DFT results

HSE06 (partly with r²SCAN force constants) + T-matrix and Boltzmann transport run on ZB gallium(III) arsenide, As-site P (P(As)), N_defect = 1E+20 cm-3, zero defect charge (remark: the same calculation in r2SCAN missed its lab check) finished: LTC at 300 K with the defect modelled solely by its mass difference ΔM = 41.7 W/(m·K), lattice thermal conductivity κL at 300 K including only the force-constant perturbation of the defect = 45.3 W/(m·K)